We ran PBEsol on cubic Si (No. 227) (uniaxial strain ε_zz, z ⊥ (110), ε_xx = ε_yy = ε_xy = 0) and found that its true stress in tension at 1.2% strain is 2.13 GPa, its true stress in tension at 3% strain is 5.09 GPa, its true stress in tension at 6% strain is 9.50 GPa, its true stress in tension at 9% strain is 13.1 GPa, its true stress in tension at 12% strain is 16.1 GPa and its true stress in tension at 15% strain is 18.4 GPa.